{"compound": "YBiBr6", "space_group": "C2", "method": "r2SCAN+rVV10", "formation energy relative to the convex hull [meV/atom]": 0.0, "atomisation energy per atom [eV atom⁻¹]": 3.45, "calculated density [g/cm³]": 4.63, "energy of formation including the spin-orbit interaction [eV atom⁻¹]": -1.423}